InNaF4 in I41/amd by r²SCANh -> ΔEf -2.91 eV per atom
Ga2NaRbH4 in P21/m by HSE06 hybrid DFT -> computed direct band gap 1.71 eV
Zr7Ta3Fe2Al8 in Cm by the learned potential PET-OMATPES, at its own relaxed structure and not DFT's -> equilibrium volume predicted by a machine-learned interatomic potential 17.73 Å^3/atom, formation energy ΔEf with structures relaxed and evaluated by a machine-learned interatomic potential -0.380 eV per atom, MLIP energy above competing phases (MLIP-relaxed structures) 60 meV atom⁻¹
BePbO2 in Pca21 by r²SCAN+rVV10 -> ρ 6.96 g cm⁻³, cohesive energy of the solid 5.21 eV per atom
LiSrInP2 in P21/c by DFT (PBE) -> ΔEf -0.79 eV per atom
GaCo2Ge2 in P-3m1 by r2SCAN meta-GGA -> ρ 8.23 g cm⁻³, energy relative to the most stable decomposition products 50 meV atom⁻¹, cohesive energy of the solid 4.08 eV per atom, DOS(EF) 0.30 per eV per atom
RbFeO8S2 in P2/m by r²SCAN+U -> ΔEf -1.35 eV per atom
sodium iron trifluoride in Cmcm by HSE06 hybrid DFT -> computed band gap Eg 3.81 eV
Y4Ca3Ba2O11 in C2/m by DFT (PBE) -> ρ 4.94 g cm⁻³, energy relative to the most stable decomposition products 26 meV atom⁻¹, cohesive energy of the solid 6.19 eV per atom
Li2CaHfF8 in I-4 by DFT (PBE) -> compression modulus 72 GPa
Mn2NiF6 in P42/mnm by r²SCAN+U -> average volume per atom 12.5 Å^3/atom
MnLiCl3 in R3c by r2SCAN meta-GGA -> maximum altermagnetic spin splitting 0.06 eV, energy of the lowest non-altermagnetic order relative to the lowest altermagnetic order 13.9 meV per magnetic atom